| formula | space group | system | theory | result |
|---|---|---|---|---|
| Rh | Fm-3m, No. 225 | Si solute atom at the (111) surface, silicon adatom in a threefold fcc hollow of the terrace, coverage of one atom per 8.0 Å of step, on unreconstructed vicinal (332) with terraces of width 12.3 Å and close-packed B steps exposing triangular microfacets | DFT (PBEsol) | height above the unrelaxed terrace 1.71 Å; shortest Si-Rh distance 2.31 Å |
| Cu | Fm-3m, No. 225 | Au solute atom at the (100) surface, surface: vicinal (9 -1 1) (no reconstruction), step-edge direction: [011], terrace width: 11.4 Å, coverage: 1 Au per 7.6 Å of step, Au site: terrace adatom | DFT (PBEsol) | height above the unrelaxed terrace 1.76 Å; shortest Au-Cu distance 2.53 Å |
| W | Im-3m, No. 229 | Sn solute atom at the (110) surface, (5 4 -1) vicinal slab, no reconstruction, steps ∥ [1-11], terraces 11.6 Å across, 1 Sn/8.2 Å of step, Sn-for-W substitution in the surface layer at mid-terrace | DFT (PBEsol) | height above the unrelaxed terrace 0.55 Å; shortest Sn-W distance 2.84 Å |
| Al | Fm-3m, No. 225 | O adatom on the (111) surface, O in a mid-terrace fcc site on unreconstructed vicinal (332), coordinated to 3 terrace Al, close-packed B-type steps (triangular microfacet), terrace width 13.1 Å, one O per 8.5 Å of step | DFT (PBEsol) | height above the unrelaxed terrace 0.84 Å; shortest O-Al distance 1.85 Å |